Simulation summary

Sr2PbZrO6 in P21/c, No. 14 by DFT-r2SCAN => energy separation ΔE to the next valence band 0.00 eV